Calculated properties

1. KLiHgCl4 (space group Ama2, orthorhombic): r2SCAN+rVV10 density 3.49 g/cc, E_hull (compound itself excluded from the hull) 35 meV/atom, cohesion energy 2.83 eV per atom
2. MgNiTc2O6 (space group R-3): r2SCAN+U (remark: the magnetic order is undecided) maximum atomic magnetic moment μ_max 1.65 μB, saturation magnetic polarisation J_s 0.22 T, energy by which FM order is favored over the best competing order -150 meV per magnetic atom
3. LiMgCo2H6 (space group P4/mmm, tetragonal): r²SCAN volume 6.9 Å3/atom
4. chalcopyrite MgSiAs2 (space group I-42d, tetragonal): r2SCAN+rVV10 net spin moment 0.00 μB per atom
5. Na2CaV2O6 (space group I4/mmm): r2SCAN+U heat of formation -2.54 eV per atom
6. LuHf2CN (space group P3m1, trigonal): r²SCAN density 12.19 g/cc, cohesion energy 7.01 eV per atom, DOS at E_F 0.578 per eV per atom
7. LiFeSi2O6 (space group P2_1, monoclinic), compare: structure: PBEsol GGA-PBEsol bandgap E_g 0.06 eV
8. Mn2Th4As3N4 (space group I4/mmm): r²SCAN maximum atomic magnetic moment μ_max 3.84 μB, saturation magnetic polarisation J_s 0.00 T, abs((N_↑ − N_↓)/(N_↑ + N_↓)) at E_F 0.0 %, energy by which FM order is favored over the best competing order -461 meV per magnetic atom